First-principles data

(10-15)[1-210] symmetric tilt grain boundary of hcp Os / DFT-r2SCAN / minimum Os-Os distance 2.45 Å